Computed values

* pristine GaN(101̄0), surface Ga atom (bonded to 3 N, and to O of the adsorbate; 0.1 Å above the adsorbate-free surface's top heavy atom) beside reacted iPrOH (split into C3H7O (on Ga) and H (on N)), θ = 1.01 nm⁻²: r²SCAN on r²SCAN+rVV10 geometries (remark: other products may be lower) ground-state QTAIM charge of Ga 1.72 e, QTAIM charge of Ga in the presence of the core hole, including the hole's charge 2.05 e